a free-standing (-111) film of 5 cation layers cut from monoclinic (P21/c) HfO2, with 2 × (O replaced by NH) on each face per 44 Å² cell by PBEsol on r2SCAN+rVV10 geometries (remark: not checked against measurements) => surface formation energy (mean of both faces, relative to the crystal and free NH3 and H2O at 0 K) 1.81 J/m^2, energy with respect to the bulk monoclinic (P21/c) phase and isolated NH3 and H2O molecules at 0 K 493.2 meV per cation, substitution energy relative to the clean slab, per O replaced by NH, with NH3 as reactant and H2O as by-product (negative if exothermic) 0.864 eV